Calculated properties

## zircon (O$_4$SiZr), Si-site B (B$_{\mathrm{Si}}$)
DD-RSH-CAM results
remark: the carriers may be the host's own; a charge may not be stable; this method missed its lab check
transition level ε(+1/+2) measured from the VBM: 1.26 eV
transition level ε(+1/+2) measured down from the CBM: 6.74 eV

## pseudomorphic Si0.5Ge0.5 on Si(001), Ge atom (bonded to 3 Si at 2.39 to 2.59 Å and 1 Ge at 2.51 Å; 2.1 Å from the defect's centre; 2.1 Å into the Si0.5Ge0.5 from the interface) at a Ge vacancy (charge -2; 0.7 Å into the Si0.5Ge0.5 from the interface) in a stack
HSE06 ΔSCF results
remark: atoms' shifts narrowly missed their lab check; one small model of the interface
ΔE$_B$(Ge 2p) with respect to the mean E$_B$ inside the Si$_{0.5}$Ge$_{0.5}$ without the defect: -0.80 eV

## hexagonal GaN, B–Mn complex (B$_{\mathrm{Ga}}$–Mn$_{\mathrm{Ga}}$), charge +2, spin 1, about Cs symmetry, nucleus: Ga with 4 N at 1.93 to 2.03 Å, 3.19 Å from the atom with the most spin, mean of 2 alike
HSE06 results
remark: the isotropic part lacks core polarization
A$_{iso}$(⁶⁹Ga): 27.7 MHz
anisotropic part (A∥ − a$_{iso}$)/2 of the ⁶⁹Ga hyperfine interaction: 1.91 MHz

## tetragonal (P4mm) BaTiO$_3$(001) sandwiched between short-circuited Cr(001) electrodes, 16 cation planes thick, ending in TiO2 below and BaO above, bcc Cr strained to fit the film, abrupt single-domain model, polarized away from the top interface, reached by spontaneous reversal from the opposite polarity
spin-polarized r2SCAN+rVV10 on geometries relaxed without spin results
remark: the same calculation in HSE06 missed its lab check; carriers spilled into the film in r2SCAN+rVV10, so barriers and fields reflect a pinned band edge, not the interface; electrons in the film probably pin an interface's barrier
Φ$_n$ (P pointing away from the interface): -0.48 eV
electron injection barrier at the electrode to which the polarization points: 0.05 eV
hole SBH at the interface on the tail side of the polarization vector: 2.72 eV
Schottky barrier for holes Φ$_{Bp}$ (P toward the contact): 2.19 eV

## Re (space group P63/mmc), In on Re's site
r2SCAN results
Bader charge on In: 0.33 e
atomic magnetic moment of indium: 0 Bohr magnetons
relaxation volume ΔV$_{rel}$: 4.1 Å³
shortest indium-rhenium distance: 2.80 Å

## SiO$_2$ glass with six Si atoms per OH group (represented by Si$_{36}$O$_{75}$H$_6$), reaction Si-OH + H2S → Si-SH + H2O of one molecule with one Si-OH bond, at one 1.61 Å bond picked for a low transition state, with the attacked Si bonded to 4 O, and the leaving O to 1 H and 1 Si at an angle of 119° to the bond
r2SCAN+rVV10 results
remark: the glass is a bond-switching model
ZPE correction to the energy of the reactant complex (relative to the isolated molecule and pristine glass): 0.03 eV
ZPE correction to the reaction energy (relative to the free gas and the empty glass, by-product removed to the gas phase): 0.04 eV

## α-quartz SiO2(10-10) with 7.6 vicinal silanols per nm², after adsorbing 0.8 HF per nm², removal of one surface atom as H2O(g), 1.31 nm² cell
r2SCAN+rVV10 results
remark: not checked against measurements; an upper bound
ΔE$_{rem}$ (minimum over sites found, any ligands supplied by the surface): 0.67 eV

## layered hexagonal (held flat) Al0.67Sc0.33N with Ca on 8.33% of the cation sites and Hf on 8.33% of the cation sites, stress-free, one quasi-random Al24Sc16Hf4Ca4N48 cell
r2SCAN+rVV10 results
volume per cation: 23.64 Å³
c-to-a ratio: 1.249

## corundum (Al$_2$O$_3$), N–Y complex (N$_{\mathrm{O}}$–Y$_{\mathrm{Al}}$), charge 0, spin 1/2, about C1 symmetry, nucleus: N with 3 Al at 1.88 to 1.99 Å and 1 Y at 2.31 Å, part of the defect and with the most spin
r2SCAN on HSE06 geometries results
¹⁴N quadrupole coupling constant e²qQ/h: 5.98 MHz
integrated spin magnetization in the atom's Voronoi volume: 0.823 electrons

## monoclinic O$_2$Zr (space group P2$_1$/c), O-site As (As$_{\mathrm{O}}$), on the O site with 4 Zr neighbours at a mean 2.21 Å, net spin 1 μB at charge +4 and 0 μB at charge +3
r2SCAN + one-dimensional multiphonon theory with HSE06 coupling results
remark: it has rearranged away from the named sites; one charge is never the lowest (negative U); the host also self-traps holes; the repulsion is overstated; depends on where the coupling is taken; such values missed their lab check badly, and real capture can be far faster
hole capture cross section by direct multiphonon emission at 300 K for the defect in charge state +3: 9.9e-22 cm²

## AlIr (space group Pm-3m), vacancy-assisted W migration, on Ir's site, paired with a vacancy of Ir
r2SCAN results
remark: a structure wasn't relaxed in its final electronic state
Bader charge of W in the lowest-energy configuration: -2.08 e
W magnetic moment in the lowest-energy configuration: 0 Bohr magnetons
defect relaxation volume in the ground state: -2.6 Å³
shortest W-Al distance in the lowest-energy state: 2.57 Å
shortest W-Ir distance in the lowest-energy state: 3.03 Å

## polar o-HfO$_2$ with 6.25% of the cations replaced by Sn, (111) film at +2% biaxial strain, one quasi-random Hf30Sn2O64 cell, uniform polarization reversal through the tetragonal structure
r2SCAN+rVV10 results
remark: the tetragonal structure is distorted
volume per cation site (TS): 33.77 Å³
calculated electronic band gap (at the transition state): 4.66 eV